Calculated properties

K2Zr(IO3)6 (R-3), at 600 K; r²SCAN; phononic part of the thermal conductivity for heat flow along the crystallographic a axis 0.93 W m⁻¹ K⁻¹; κ_L,b 0.93 W m⁻¹ K⁻¹; lattice part of the thermal conductivity along c 0.89 W m⁻¹ K⁻¹
WCu₂Te₄ (I4̄2m, no. 121); r²SCAN; Kurtz–Perry effective second-harmonic generation coefficient d_KP 113 pm/V; maximum SHG coefficient d for parallel pump and harmonic polarizations 154 pm/V; Miller δ 0.129 pm/V
BaReH9 (P63/mmc), holes; HSE06+SOC; Seebeck coefficient S at T = 600 K and doping concentration 1e+18 cm⁻³ 568 μV K⁻¹; Seebeck coefficient S at T = 600 K and doping concentration 1e+19 cm⁻³ 372 μV K⁻¹; Seebeck coefficient S at T = 600 K and doping concentration 1e+20 cm⁻³ 198 μV K⁻¹; Seebeck coefficient S at T = 600 K and doping concentration 1e+21 cm⁻³ 94 μV K⁻¹
Hf₂TeS₆ (C2/m, no. 12); r2SCAN+SOC (remark: The undoped crystal's own electrons and holes change the coefficient by 10 μV/K or more up to 10¹⁸ per cm³ at 900 K, and the second set's often at heavier doping and lower temperature too. Those values hang on the gap, and on giving electrons and holes the same relaxation time. r2SCAN usually makes a gap too narrow. HSE06 gives these bands a gap of 1.75 eV); S_undoped(900 K) with DOS scattering -621 μV K⁻¹